First-principles data

compound & theory & remark & result \\
\hline
Pnma IrGe(011) on P63mc AlN(11-20) & r2SCAN+rVV10 & this method failed a lab check: work of separation & work of separation 1.84 J m-2 \\
Fm-3m CaO(100) on P-3m1 SrMg2Bi2(0001) & r2SCAN+rVV10 & - & work of separation 0.803 J m-2; minimum atom–atom distance between film and substrate 2.01 Å; interfacial dipole energy -1.55 eV \\
hexagonal BN(0001) on an InP(111)A substrate, fit 3 & r2SCAN+rVV10 & - & work of separation 0.404 J m-2; minimum atom–atom distance between film and substrate 2.85 Å; interfacial dipole energy -0.776 eV \\
CdBr$_2$(0001) [4H polytype] on a MgBr$_2$(0001) substrate & r2SCAN+rVV10 & - & work of separation 0.212 J m-2; minimum atom–atom distance between film and substrate 3.92 Å; interfacial dipole energy 0.0442 eV \\
NiSb(10$\bar{1}$0) on a cubic LaAlO$_3$(110) substrate & r2SCAN+rVV10 & this method failed a lab check: work of separation & work of separation 0.676 J m-2 \\
Gd$_2$BiO$_2$(101) on a TaVO$_5$(100) substrate & r2SCAN+rVV10 & this method failed a lab check: work of separation & work of separation 1.84 J m-2 \\
Pt$_3$Te$_4$(0001) on a Ti$_2$O(0001) substrate & r2SCAN+rVV10 & - & work of separation 2.49 J m-2; minimum atom–atom distance between film and substrate 2.56 Å; CPD 0.0115 eV \\
ThP(100) on a NiSi(001) substrate, fit 3 & r2SCAN+rVV10 & - & work of separation 2.06 J m-2; minimum atom–atom distance between film and substrate 2.23 Å; CPD -1.71 eV \\
CdCN$_2$(01$\bar{1}$2) on a TiO$_2$(101) (P4$_2$/mnm) substrate, fit 2 & r2SCAN+rVV10 & - & work of separation 0.773 J m-2; minimum atom–atom distance between film and substrate 2.16 Å; interfacial dipole energy -0.966 eV \\
ThTe(110) on a Mg$_2$Ge(111) substrate & r2SCAN+rVV10 & this method failed a lab check: work of separation & work of separation 1.18 J m-2 \\
hexagonal NbN(10$\bar{1}$1) on a NdB$_6$(111) substrate & r2SCAN+rVV10 & - & work of separation 2.57 J m-2; minimum atom–atom distance between film and substrate 1.62 Å; CPD -0.383 eV \\
WSe$_2$(0001) on a BaSi$_2$O$_5$(100) substrate & r2SCAN+rVV10 & - & work of separation 0.260 J m-2; minimum atom–atom distance between film and substrate 3.45 Å; interfacial dipole energy 0.260 eV \\